When Y2MnAl3 (R-3m) is calculated with DFT-r2SCAN, the formation energy from the elements is -0.5 eV atom⁻¹.

We ran DFT-r2SCAN on Rb2Sb2OF10 (P21/c) and found that its formation energy from the elements is -2.7 eV atom⁻¹.

When KCdInBr₆ (P3̄1c) is calculated with r2SCAN+rVV10, the formation energy from the elements is -1.2 eV atom⁻¹.

We ran DFT-r2SCAN on BaSb(PO₄)₂ (P3̄) and found that its formation energy from the elements is -2.4 eV atom⁻¹.

When C₈H₈BrNO₄S (P1̄) is calculated with r2SCAN+rVV10, the formation energy from the elements is -0.4 eV atom⁻¹.

When TiTa₂Te₆ (C2/m) is calculated with r2SCAN+rVV10, the formation energy from the elements is -0.5 eV atom⁻¹.

We ran DFT-r2SCAN on Ta2CoIrSn2 (Pm) and found that its formation energy from the elements is -0.4 eV atom⁻¹.

We ran DFT-r2SCAN on Ba₃(BO₃)₂ (Pnnm) and found that its formation energy from the elements is -3.0 eV atom⁻¹.